Calculated properties

| formula | symmetry | theory | remark | result |
|---|---|---|---|---|
| Y₂MgRh₄P₃ | P4̄m2 | r2SCAN | - | nearest neighbours (Rh–P) 2.26 Å; nearest neighbours (Mg–Rh) 2.58 Å; nearest neighbours (Y–Rh) 2.99 Å |
| Ca8Ag2Ga | C2/m | r2SCAN | - | formation energy -0.2 eV per atom |
| Hf₃TaFe₈ | R3m | r2SCAN | metallic, and in good metals electrons carry most of the heat | bulk over shear modulus 1.62; longitudinal sound speed 5.15 km/s; transverse sound speed 3.00 km/s; mean sound speed 3.33 km/s; Debye temperature 409 K; minimum lattice thermal conductivity 1.1 W/(m K) |
| YNiGaGe2 | Cmmm | r2SCAN | - | plasma frequency 4.39 eV; rms Fermi velocity 5.72 ×10⁵ m/s; resistivity times mean free path 16.0 ×10⁻¹⁶ Ω m²; lowest plasma frequency 2.79 eV; highest plasma frequency 5.02 eV; resistivity times mean free path along best axis 12.3 ×10⁻¹⁶ Ω m² |
| Cs2RbTiBr6 | Pmmn | r2SCAN+U+rVV10 | - | mean electron effective mass 4.10 electron masses |
| CsHgAl₂Cl₈ | R3̄ | r2SCAN+rVV10 | - | volume 29 Å³ per atom |
| SrPd₂Al₂ | P4/nmm | r2SCAN | - | nearest neighbours (Pd–Al) 2.52 Å; nearest neighbours (Sr–Pd) 3.32 Å |
| C₉H₁₁BrN₂O₄ | P2₁ | r2SCAN+rVV10 | - | distance to the next valence band 0.00 eV |
| Ba₂Ag₂SeS₂ | C2/m | r2SCAN+rVV10 | - | volume 28 Å³ per atom |
| Mn₃Cr₂Te₈ | P3̄m1 | r2SCAN+rVV10 | - | formation energy -0.4 eV per atom |
| C20H36N2O4 | P-1 | r2SCAN+rVV10 | - | distance to the next valence band 0.01 eV |
| SrAuZnGa₂ | I4̄m2 | r2SCAN | - | unscreened plasma energy of free electrons 5.96 eV; least unscreened plasma energy over polarisations 5.85 eV; lowest plasmon 12.09 eV; plasmonic quality −ε1/ε2 at 633 nm 0.27; sunlight absorbed by an opaque piece 35 %; daylight through a 10 nm film 28 % |
| RbMgAsI₆ | P312 | HSE06 | - | theoretical band gap 3.2 eV |
| Na2Ag2US4 | C2/m | r2SCAN | - | mean Bader charge (Na) 0.87 e; mean Bader charge (Ag) 0.30 e; mean Bader charge (U) 2.07 e; mean Bader charge (S) -1.11 e |
| NiAl₂O₄ | Cm | r2SCAN+U | - | electron mass (along b) 6.8 m_e |
| Ni₂Ge(BO₃)₂ | R3̄ | r2SCAN+U+rVV10 | - | electron density of states mass 22 m_e; effective density of conduction states at 300 K 2.6e+21 per cm³; distance to the next conduction band of its spin 0.05 eV; hole mass 4.3 m_e; hole density of states mass 14 m_e; effective density of valence states at 300 K 1.2e+21 per cm³ |
| Co₂Se₃ | R3̄c | HSE06 | - | theoretical band gap 0.0 eV |
| Na₂Co(SeO₄)₂ | P1̄ | HSE06 | - | theoretical band gap 4.5 eV |
| RbCeCuCl6 | P-1 | HSE06 | - | theoretical band gap 1.3 eV |
| Fe₈Sn | I4/mmm | r2SCAN | - | unscreened plasma energy of free electrons 5.26 eV; least unscreened plasma energy over polarisations 5.11 eV; lowest plasmon 17.22 eV; plasmonic quality −ε1/ε2 at 633 nm 0.22; sunlight absorbed by an opaque piece 36 %; daylight through a 10 nm film 27 % |
| Al₂AmS₄ | Cccm | r2SCAN | - | nearest neighbours (Al–S) 2.25 Å; nearest neighbours (Am–S) 3.08 Å |
| NiAu2InO6 | C2/c | r2SCAN+U shifted to the HSE06 gap | - | refractive index at 589 nm (perpendicular to the ab plane) 2.40; refractive index at 589 nm (along b) 3.01; refractive index at 589 nm (along a) 3.10 |
| Tl₃CeSb₂Se₆ | C2/m | r2SCAN+rVV10 | - | nearest neighbours (Sb–Se) 2.87 Å; nearest neighbours (Ce–Se) 2.96 Å; nearest neighbours (Tl–Se) 3.23 Å |
| W₇Co₆ | R3̄m | r2SCAN | - | states at the Fermi level per eV per atom of its element (W 5d) 0.67; states at the Fermi level per eV per atom of its element (Co 3d) 0.93 |